DFT results

Ag3InGa9 [C2/m] by r²SCAN -> resistivity times mean free path along worst axis 14.8 ×10⁻¹⁶ Ω m²
FeSbTe [P21/c] by r²SCAN -> resistivity times mean free path along worst axis 145 ×10⁻¹⁶ Ω m²
Ti<sub>6</sub>Ir<sub>5</sub>Cu [Cmmm] by r²SCAN -> resistivity times mean free path along worst axis 14.0 ×10⁻¹⁶ Ω m²
NbPt6Cu [P4/mmm] by r²SCAN -> resistivity times mean free path along worst axis 13.1 ×10⁻¹⁶ Ω m²
CoTeSe [P3m1] by r2SCAN+rVV10 -> resistivity times mean free path along worst axis 28.8 ×10⁻¹⁶ Ω m²
CuSbS [Pmn2<sub>1</sub>] by r²SCAN -> resistivity times mean free path along worst axis 29.0 ×10⁻¹⁶ Ω m²
HfCu2Ga2 [I4/mmm] by r²SCAN -> resistivity times mean free path along worst axis 13.2 ×10⁻¹⁶ Ω m²
Li<sub>2</sub>Sn<sub>5</sub> [P4/mbm] by r²SCAN -> resistivity times mean free path along worst axis 11.0 ×10⁻¹⁶ Ω m²
Y2Au3Al4Ge [P-4m2] by r²SCAN -> resistivity times mean free path along worst axis 32.2 ×10⁻¹⁶ Ω m²
Ba<sub>2</sub>Pd<sub>6</sub>GaGe [C2/m] by r²SCAN -> resistivity times mean free path along worst axis 30.7 ×10⁻¹⁶ Ω m²
ScZrPd<sub>3</sub> [C2/m] by r²SCAN -> resistivity times mean free path along worst axis 24.3 ×10⁻¹⁶ Ω m²
Pd<sub>3</sub>Zn [P6<sub>3</sub>/mmc] by r²SCAN -> resistivity times mean free path along worst axis 9.28 ×10⁻¹⁶ Ω m²
Li4MgPt2Al [P-4m2] by r²SCAN -> resistivity times mean free path along worst axis 15.4 ×10⁻¹⁶ Ω m²
FeNiRh<sub>2</sub>Pt [P2<sub>1</sub>/m] by r²SCAN -> resistivity times mean free path along worst axis 22.5 ×10⁻¹⁶ Ω m²
NbCuGe<sub>2</sub> [P4/nmm] by r²SCAN -> resistivity times mean free path along worst axis 54.7 ×10⁻¹⁶ Ω m²
La6Zn5Sn [Cmmm] by r²SCAN -> resistivity times mean free path along worst axis 25.9 ×10⁻¹⁶ Ω m²
CaIrSn<sub>2</sub> [Cmcm] by r²SCAN -> resistivity times mean free path along worst axis 30.1 ×10⁻¹⁶ Ω m²
La<sub>2</sub>Pd<sub>3</sub>PtAl<sub>2</sub> [P3m1] by r²SCAN -> resistivity times mean free path along worst axis 20.5 ×10⁻¹⁶ Ω m²
Sr<sub>2</sub>Ag<sub>3</sub>AuIn<sub>4</sub> [P-4m2] by r²SCAN -> resistivity times mean free path along worst axis 48.1 ×10⁻¹⁶ Ω m²
Mg<sub>2</sub>RhPt [P4/mmm] by r²SCAN -> resistivity times mean free path along worst axis 14.0 ×10⁻¹⁶ Ω m²
Ag<sub>4</sub>Zn [C2/m] by r²SCAN -> resistivity times mean free path along worst axis 10.2 ×10⁻¹⁶ Ω m²
Ta<sub>3</sub>PtN [Cmcm] by r²SCAN -> resistivity times mean free path along worst axis 19.4 ×10⁻¹⁶ Ω m²
TaV<sub>14</sub>W [Cmmm] by r²SCAN -> resistivity times mean free path along worst axis 10.5 ×10⁻¹⁶ Ω m²
Sr<sub>2</sub>PdPt<sub>4</sub>Sb<sub>3</sub> [P-4m2] by r²SCAN -> resistivity times mean free path along worst axis 27.8 ×10⁻¹⁶ Ω m²